DFT results

At the HSE12s level, the (100) face of FeScSi (No. 129) (thickness t = 9.7 Å) shows a net magnetization of 0.75 μ_B/atom.